First-principles data

formula & case & functional & remark & result \\
\hline
surface reaction MoO2Br2_ads → MoOBr2_ads + O_ads on single-crystal Mo(110) & - & harmonic transition-state theory on RPBE//rev-vdW-DF2 & it probably has a faster way to split; further bonds break past the saddle & log10 of the forward rate coefficient in s⁻¹ at 200 °C 9.2; log10 of the forward rate coefficient in s⁻¹ at 300 °C 9.8; log10 of the forward rate coefficient in s⁻¹ at 400 °C 10.2; log10(k_rev/s⁻¹) at 300 °C, per site at unit coverages 8.0; log10 of the reactive sticking coefficient at 300 °C 0.0 \\
the reaction Ru(CH2CHCHCH2)(PhEt)* → Ru(cyclo[C(CHCH3)CHCHCHCHCH])(CH2CHCHCH2)* + H* on Ru(0001) precovered with 0.6 PhEt per nm² & 1.59 nm² cell, PhEt: ethylbenzene & harmonic transition-state theory on optB88-vdW//rev-vdW-DF2 & the same calculation in rev-vdW-DF2 missed its lab check on clean surfaces' barriers; may be too fast, as any rise to the separated fragments isn't counted & log10 of the forward rate coefficient in s⁻¹ at 200 °C 10.2; log10 of the forward rate coefficient in s⁻¹ at 300 °C 10.7; log10 of the forward rate coefficient in s⁻¹ at 400 °C 11.1; decadic logarithm of the reactive sticking coefficient at 300 °C in the absence of blocking by the layer 0.0 \\
surface reaction CH2C(O)CCHCHC_ads → CHC(O)CCHCHC_ads + H_ads on single-crystal Rh(211) & - & harmonic transition-state theory on rev-vdW-DF2 & this method missed its lab check on barriers & log10 of the forward rate coefficient in s⁻¹ at 200 °C 6.0; log10 of the forward rate coefficient in s⁻¹ at 300 °C 7.3; log10 of the forward rate coefficient in s⁻¹ at 400 °C 8.2; log10(k_rev/s⁻¹) at 300 °C, per site at unit coverages 6.1 \\
surface reaction CH3NHC_ads → CH3NC_ads + H_ads on single-crystal Ir(111) & - & harmonic transition-state theory on optB88-vdW//rev-vdW-DF2 & the same calculation in rev-vdW-DF2 missed its lab check on barriers & log10 of the forward rate coefficient in s⁻¹ at 200 °C -0.5; log10 of the forward rate coefficient in s⁻¹ at 300 °C 1.6; log10 of the forward rate coefficient in s⁻¹ at 400 °C 3.2; log10(k_rev/s⁻¹) at 300 °C, per site at unit coverages 2.3 \\